According to GLLB-SC, a sheet of WCu2S4 (+4% in-plane biaxial strain) has a calculated direct band gap of 2.809 eV. According to MEAM (force field), NiCoFe4 in Amm2, No. 38 (sheared by +2.25% between the [010] and [100] axes) has an E_strained − E_unstrained of 2.425 meV/atom and a shearing stress (τ) of 2.970 GPa. At the r2SCAN level, NbHf3O8 in P-4m2, No. 115 (-1% (001) biaxial strain) (remark: doubtful: the average over energy may be far from the value at the Fermi level itself, and can even change the other way) shows a DOS within ~0.4 eV of EF of 0.262 states/eV per atom. According to PBE0, AgCu7O4 in C2/m has a calculated band gap of 2.6 eV.